Simulation summary

Bi2 S6 Tl3 Y1 (#12) by r2SCAN+rVV10 -> ratio of bulk to shear moduli (K/G) 1.92, longitudinal sound velocity vL 3.52 km/s, transverse speed of sound 1.95 km/s, average elastic wave velocity vm 2.18 km/s, Debye temp. 217 K, minimum phonon thermal conductivity 0.47 W/m·K
C4H9NO2 (#15) by r2SCAN+rVV10 -> average QTAIM atomic volume of C 7.6 Å³, average QTAIM atomic volume of H 5.3 Å³, average QTAIM atomic volume of O 16.7 Å³, average QTAIM atomic volume of N 12.9 Å³
Al3 Mn1 Sc3 Sn2 (#189) by r²SCAN -> Sc 3d partial density of states at the Fermi level per eV per Sc atom 0.75, Mn 3d partial density of states at the Fermi level per eV per Mn atom 1.12, Al 3p partial density of states at the Fermi level per eV per Al atom 0.13, Sn 5s partial density of states at the Fermi level per eV per Sn atom 0.010, Sn 5p partial density of states at the Fermi level per eV per Sn atom 0.22
Sc3Zr2S8 (C2/m) by r²SCAN -> real part ε1 of the complex permittivity for 633 nm light 9.8, imaginary part of the dielectric constant at a wavelength of 633 nm 1.4